DFT results

- vitreous HfAl2O5, reaction Hf-O + HCl → Hf-Cl + H-O of one molecule with one Hf-O bond, at one 2.3 Å bond picked for a low transition state, with the attacked Hf bonded to 7 O, and the leaving O to 2 Al and 1 Hf at angles of 99° and 128° to the bond, before the molecule comes: r2SCAN+rVV10 (remark: a learned potential made the glass) Bader charge on Hf at the site of attack 2.69 e, q_Bader(leaving O) -1.59 e